Computed values

[DFT (PBE)] CoPtF6 (R-3): net magnetic moment μ = 0.38 μ_B/atom
[r²SCAN+U] KBaFeRhO₆ (F4̄3m): net magnetic moment μ = 0.00 μ_B/atom
[DFT (PBE)] NaScIn2F6 (Fm-3m): net magnetic moment μ = 0.00 μ_B/atom
[r²SCAN+rVV10] CrReO₄ (C2/m): net magnetic moment μ = 0.00 μ_B/atom
[r2SCAN meta-GGA] ordered Sn₀.₅Ge₀.₅S (Pmc2₁): net magnetic moment μ = 0.00 μ_B/atom
[r²SCAN+D4] ordered Cd₀.₅Zn₀.₅O₂H₂ (Cc): net magnetic moment μ = 0.00 μ_B/atom
[r²SCAN+rVV10] RhAsS (P2₁3): net magnetic moment μ = 0.00 μ_B/atom
[r2SCAN meta-GGA] LiSiBO4 (Pc): net magnetic moment μ = 0.00 μ_B/atom
[r2SCAN meta-GGA] LaPdSb (P6₃mc): net magnetic moment μ = 0.00 μ_B/atom
[r²SCAN+rVV10] NaLiS (P4/nmm): net magnetic moment μ = 0.00 μ_B/atom
[r²SCAN+U] Lu₄Fe₃O₁₂ (C2): net magnetic moment μ = 0.11 μ_B/atom
[r²SCAN+rVV10] RbF·H2O (Imm2): net magnetic moment μ = 0.00 μ_B/atom